First-principles data

Calculations on the complex formed by a magnesium-on-hafnium substitution and a vacant oxygen site in ordered Hf0.5Zr0.5O2 (Pc) (polar orthorhombic phase, Hf and Zr in alternate (001) planes, charge -1, spin 1/2, on the O site with 2 Hf and 1 Zr at a mean 2.11 Å, about C1 symmetry, nucleus: Hf with 6 O at 2.01 to 2.23 Å, 3.58 Å from the atom with the most spin) with PBEsol on HSE06 geometries yield a spin-up minus spin-down electron count in the atom's Voronoi cell of 0.173 electrons.

With DFT-PBEsol, we obtain for layered hexagonal phase of AlN containing beryllium at 16.7% and silicon at 16.7% of the cation sites, constrained to stay flat (σ = 0, single SQS configuration, Al32Be8Si8N48) (remark: not checked against measurements) an a lattice parameter of 3.216 Å and a lattice constant c of 4.152 Å.

With PBEsol ΔSCF on r²SCAN+rVV10 geometries, we obtain for a C atom (in C12H14Y; bonded to 3 C and Y; one of 2 alike) of the adsorbed product of the step O-H* + Y(MeCp)3 → O-Y(MeCp)2* + MeCpH on hydroxylated α-cristobalite SiO2(101) (single silanols, 4.9 OH/nm²) (θ = 0.61 nm⁻²) (remark: not checked against measurements; the product may have lower forms) a core-level C 1s binding-energy shift (relative to C bonded to 3 C and Y in gaseous Y(MeCp)3) of -0.30 eV.

Calculations on SiMe4 adsorbed on Ge(100)-(2×1), with one OH and one H on each dimer, and every OH on the same side of the row (undissociated, 0.78 molecules/nm²) with ωB97M-V//r²SCAN+rVV10 (remark: not checked against measurements) yield a binding energy to the surface (negative if bound) of -0.41 eV.

Calculations on the surface reaction SiI3(a) → SiI2(a) + I(a) on the Si termination of HfSi(210) (unit cell axes b < c < a) with rev-vdW-DF2 (remark: this method missed its lab check; an adsorbate has partly split; further bonds break past the saddle) yield an energy barrier for the surface reaction from the adsorbed initial state of 0.02 eV.

With r²SCAN+rVV10, we obtain for a C atom (in a molecule with no bond to the surface; bonded to 3 H and Si; one of 3 alike) of intact adsorbed SiMe3(NMe2) on α-Al2O3 (0001) (hydroxylated, bridging OH: 15.3 nm⁻²) (θ = 0.73 nm⁻²) an interatomic distance between bonded C and H atoms of 1.09 Å, an interatomic distance between bonded C and Si atoms of 1.87 Å and a height above the topmost non-hydrogen atom of the adsorbate-free surface of 3.1 Å.

With DD-PBE0 on HSE06 geometries, we obtain for As on Ga's site next to Ga on As's site in zinc-blende GaAs (F-43m) (charge -1, spin 1/2, about C3v symmetry, nucleus: As with 4 Ga at 2.45 to 2.46 Å, 3.93 Å from the atom with the most spin, mean of 6 alike) (remark: this charge is never the stable one; the isotropic part lacks core polarization) a ⁷⁵As isotropic hyperfine coupling constant a_iso of 71.3 MHz and a ⁷⁵As anisotropic hyperfine constant b (A∥ = a + 2b) of 3.34 MHz.

With r²SCAN+rVV10, we obtain for the reaction H2Se(g) → SeH* + H* (dissociative adsorption; SeH goes to the In atom and H to the P atom) at the two atoms of one dimer (bare In and bare P) on clean InP(001)-2×4 with mixed dimers (2.77 nm² cell) (remark: charges from the smooth valence density) a QTAIM charge on the reacting In atom at the transition state of 0.49 e, a QTAIM charge on the reacting P atom at the transition state of -0.82 e, a QTAIM charge on the reacting Se atom at the transition state of -0.12 e and a QTAIM charge on the reacting H atom at the transition state of 0.10 e.